Simulation summary

Within MACE-MPA-0 (machine-learned potential), intermetallic BaMg2Au [R3m] is found to have a lowest optical phonon at the zone centre (negative if imaginary) of 50.67 cm⁻¹. Within PBEsol, intermetallic Mo2RhNi [I4/mmm] is found to have a bulk modulus of 278 GPa. Within SevenNet-l3i5 (machine-learned potential), InGa3SbAs3 [Amm2] (at a pressure of 2 GPa) is found to have a volume of 25.7 Å³ per atom. Within r²SCAN, CuAgHgGeSe3Te [P1] is found to have a mean distance from Cu to its 4 nearest neighbours of 2.442 Å.